Zn₂SbMn₃O₈ in R-3m, no. 166 was studied in PBEsol (remark: not the ground state), where its polycrystalline transverse sound velocity equals 3.045 km s⁻¹ and its Debye temperature from elastic constants equals 451.8 K.
TaIr3 in I4/mmm was studied in r2SCAN, where its polycrystalline transverse sound velocity equals 3.149 km s⁻¹ and its Debye temperature from elastic constants equals 423.2 K.
the sodium lanthanum arsenide Na₃LaAs₂ in P-3m1, no. 164 was studied in PBEsol, where its polycrystalline transverse sound velocity equals 2.554 km s⁻¹ and its Debye temperature from elastic constants equals 293.6 K.
Ir₂CoAl₃ intermetallic in P4/mmm, no. 123 was studied in PBEsol, where its polycrystalline transverse sound velocity equals 3.381 km s⁻¹ and its Debye temperature from elastic constants equals 479.6 K.
SrZn2O3 in Immm was studied in HSE06, where its polycrystalline transverse sound velocity equals 3.172 km s⁻¹ and its Debye temperature from elastic constants equals 456.1 K.
the manganese cobalt germanide Mn₂CoGe in P4/mmm, no. 123 was studied in HSE06 (remark: doubtful: it relaxed to a cell whose proportions differ from the given one's by over 8%), where its polycrystalline transverse sound velocity equals 2.973 km s⁻¹ and its Debye temperature from elastic constants equals 396.7 K.
HgZnSe2 in Cm (Cm order with 54% unlike pairs) was studied in Stillinger-Weber (force field), where its polycrystalline transverse sound velocity equals 1.811 km s⁻¹ and its Debye temperature from elastic constants equals 205.9 K.
Within PBEsol, InGa2AlP4 in I-4 is found to have a polycrystalline transverse sound velocity of 3.377 km s⁻¹ and a Debye temperature from elastic constants of 402.8 K.
Within PBEsol, the indium bismuth selenide In₂BiSe in Imma, no. 74 is found to have a polycrystalline transverse sound velocity of 1.460 km s⁻¹ and a Debye temperature from elastic constants of 162.7 K.
Within LDA, the strontium chromium fluoride SrCrF₆ in R-3m, no. 166 is found to have a polycrystalline transverse sound velocity of 2.913 km s⁻¹ and a Debye temperature from elastic constants of 430.6 K.
Within r2SCAN, TiMnIrPd intermetallic in P4₂/mmc, no. 131 is found to have a polycrystalline transverse sound velocity of 2.721 km s⁻¹ and a Debye temperature from elastic constants of 370.2 K.
Within PBEsol, CrIr₂Ni₉ intermetallic in P4/mmm, no. 123 (on the lattice of CrFe2Ni9) is found to have a polycrystalline transverse sound velocity of 3.268 km s⁻¹ and a Debye temperature from elastic constants of 495.3 K.
Cu₂HgGeSe₂Te₂ in P1, no. 1 was studied in PET-MAD-S 1.6 (machine-learned potential), where its polycrystalline transverse sound velocity equals 1.791 km s⁻¹ and its Debye temperature from elastic constants equals 201.9 K.
Within MACE-MPA-0 (machine-learned potential), ScCo₂Sn intermetallic in Pm-3m, no. 221 is found to have a polycrystalline transverse sound velocity of 2.828 km s⁻¹ and a Debye temperature from elastic constants of 380.9 K.
the niobium zirconium tungsten carbide NbZrW₂C₄ in P-1, no. 2 was studied in MACE-MPA-0 (machine-learned potential), where its polycrystalline transverse sound velocity equals 3.833 km s⁻¹ and its Debye temperature from elastic constants equals 569.1 K.
Within r2SCAN, Al₆N₅P in R3, no. 146 is found to have a polycrystalline transverse sound velocity of 5.814 km s⁻¹ and a Debye temperature from elastic constants of 845.9 K.
Within PBEsol, B₄P₃As in I-42m, no. 121 is found to have a polycrystalline transverse sound velocity of 6.499 km s⁻¹ and a Debye temperature from elastic constants of 926.4 K.
the niobium iron arsenide NbFeAs in P-62m, no. 189 was studied in PBEsol (remark: not the ground state), where its polycrystalline transverse sound velocity equals 3.253 km s⁻¹ and its Debye temperature from elastic constants equals 453.2 K.
Within PBEsol, Sc₂Co₉Ga intermetallic in P4/mmm, no. 123 is found to have a polycrystalline transverse sound velocity of 2.489 km s⁻¹ and a Debye temperature from elastic constants of 366.4 K.
the lithium zinc scandium oxide LiZn₂ScO₄ in Aem2, no. 39 was studied in rigid-ion Morse (force field) (remark: doubtful: it relaxed to a cell whose proportions differ from the given one's by over 8%), where its polycrystalline transverse sound velocity equals 2.395 km s⁻¹ and its Debye temperature from elastic constants equals 350.4 K.
Within PBEsol, the hafnium silicide Hf₂Si in Pnma, no. 62 is found to have a polycrystalline transverse sound velocity of 2.325 km s⁻¹ and a Debye temperature from elastic constants of 292.5 K.
Within r2SCAN, TiIr₂ intermetallic in Fd-3m, no. 227 is found to have a polycrystalline transverse sound velocity of 2.905 km s⁻¹ and a Debye temperature from elastic constants of 385.2 K.
Within PET-OMAD-S (machine-learned potential), the copper silver zinc bromide CuAgZnBr₄ in P1, no. 1 (P1 order with 67% unlike pairs) is found to have a polycrystalline transverse sound velocity of 1.152 km s⁻¹ and a Debye temperature from elastic constants of 129.5 K.
Within r2SCAN, Sc₄TaTiCo₆ intermetallic in I4/mmm, no. 139 (remark: doubtful) is found to have a polycrystalline transverse sound velocity of 3.298 km s⁻¹ and a Debye temperature from elastic constants of 442.1 K.